Calculated properties

monoclinic GaIn6ScN8 in Pm, neutral Ga antisite on the In site (Ga_In) (site 5 of 6), supercell size: 32 atoms, reference: pure elements; LDA (remark: doubtful: it includes the strain energy of another functional's geometry); formation energy: -0.77 eV
In5Ga3Te4Se4 in Cm, neutral Se vacancy (site 1 of 4), 48-atom cell, from the pure elements; optB88-vdW (remark: doubtful: it includes the strain energy of another functional's geometry); formation energy: 1.96 eV
hexagonal GaZnHf4N2 in P-6m2, neutral vacancy on the Zn sublattice (V_Zn), supercell size: 32 atoms, reference: pure elements; r2SCAN+SOC (remark: doubtful: it includes the strain energy of another functional's geometry); formation energy: 2.48 eV
rhombohedral Zn5Cd2S6Te in R3m, neutral vacancy on the S sublattice (V_S) (site 5 of 6), supercell size: 42 atoms, reference: pure elements; HSE06 (remark: doubtful: it includes the strain energy of another functional's geometry); formation energy: 3.46 eV
monoclinic SnPbSSe in P2/m, neutral interstitial Pb (Pb_i), supercell size: 32 atoms, reference: pure elements; MACE-MPA-0 (machine-learned potential); formation energy: 1.85 eV
Zr3Ni4Si4 in Immm, neutral Si interstitial, 33-atom cell, from the pure elements; LDA (remark: doubtful: it includes the strain energy of another functional's geometry); formation energy: 1.35 eV
monoclinic Al2Cu3CoTi2 in Pm, neutral Ti antisite on the Al site (Ti_Al) (5-fold site), supercell size: 32 atoms, reference: pure elements; r2SCAN; formation energy: 0.23 eV
rhombohedral AlGa3As4 in R3m, neutral vacancy on the Ga sublattice (V_Ga) (site 6 of 6), supercell size: 48 atoms, reference: pure elements; OFR2 (remark: doubtful: it includes the strain energy of another functional's geometry); formation energy: 3.62 eV
orthorhombic In2AgSr in Cmcm, neutral vacancy on the Ag sublattice (V_Ag), supercell size: 32 atoms, reference: pure elements; PBEsol; formation energy: 1.02 eV
monoclinic HfAsO4F in C2/m, neutral interstitial As (As_i), supercell size: 28 atoms, reference: pure elements; GAM (remark: doubtful: it includes the strain energy of another functional's geometry); formation energy: 2.75 eV
trigonal Al3AuCa3Ge2 in P31m, neutral Al antisite on the Ca site (Al_Ca), supercell size: 27 atoms, reference: pure elements; HSE06 (remark: doubtful: it includes the strain energy of another functional's geometry); formation energy: 2.17 eV
monoclinic Y4SiSbTe2 in P2/m, neutral vacancy on the Te sublattice (V_Te) (site 1 of 2), supercell size: 32 atoms, reference: pure elements; PET-OMAD-S (machine-learned potential); formation energy: 3.91 eV
hexagonal Ru6WV in P-6m2, neutral W antisite on the Ru site (W_Ru) (site 2 of 2), supercell size: 24 atoms, reference: pure elements; AM05 (remark: doubtful: it includes the strain energy of another functional's geometry); formation energy: 0.17 eV
CsRbLi2Se2 in P4mm, neutral Se vacancy (site 1 of 2), 48-atom cell, from the pure elements; r2SCAN+SOC (remark: doubtful: it includes the strain energy of another functional's geometry); formation energy: 4.98 eV
Pb4F7I in Cmcm, neutral I-on-Pb antisite (8-fold site), 24-atom cell, from the pure elements; PBEsol (remark: doubtful: the cell's symmetry or starting geometry may have kept it from a lower structure); formation energy: 5.62 eV
tetragonal Ag2YSi2 in I4/mmm, neutral interstitial Si (Si_i), supercell size: 25 atoms, reference: pure elements; HSE06 (remark: doubtful: it includes the strain energy of another functional's geometry); formation energy: 3.57 eV
Ga4P3Sb in R3m, neutral P vacancy (site 2 of 3), 32-atom cell, from the pure elements; HSE06 (remark: doubtful: it includes the strain energy of another functional's geometry); formation energy: 3.58 eV
orthorhombic MoTaHf2Si2 in Pmn21, neutral vacancy on the Hf sublattice (V_Hf) (9-fold site), supercell size: 24 atoms, reference: pure elements; r2SCAN; formation energy: 5.10 eV
orthorhombic TaBa2As3 in Cmcm, neutral vacancy on the Ba sublattice (V_Ba), supercell size: 24 atoms, reference: pure elements; PET-OMat-S (machine-learned potential); formation energy: 2.31 eV
ScAgTe2 in P-421m, neutral Te vacancy, 32-atom cell, from the pure elements; r2SCAN-L (remark: doubtful: it includes the strain energy of another functional's geometry); formation energy: 2.29 eV
HgGa2S2Se2 in C2, neutral Ga vacancy (site 2 of 2), 35-atom cell, from the pure elements; r2SCAN+D3(BJ) (remark: doubtful: it includes the strain energy of another functional's geometry); formation energy: 4.03 eV
triclinic Ga4In3As7 in P1, neutral Ga antisite on the In site (Ga_In) (site 1 of 3), supercell size: 28 atoms, reference: pure elements; r2SCAN; formation energy: -0.13 eV
triclinic Ga2In5P6As in P1, neutral vacancy on the In sublattice (V_In) (site 2 of 5), supercell size: 28 atoms, reference: pure elements; SOGGA11 (remark: doubtful: it includes the strain energy of another functional's geometry); formation energy: 4.26 eV
orthorhombic SnIn5Y2 in Pbam, neutral O interstitial (O_i), supercell size: 32 atoms, reference: pure elements; r2SCAN+D3(BJ)-ATM; formation energy: -2.40 eV